Task: estimate the r2SCAN result for a Mg substitutional on Zn in zinc-blende ZnS [#216].
Answer: Bader charge of the Mg atom (defect charge 0) 1.67 e